formula & symmetry & method & effective mass of electrons [mₑ] \\
\hline
triclinic ZnGa$_3$ON$_3$ & No. 1 & r²SCAN & 0.19 \\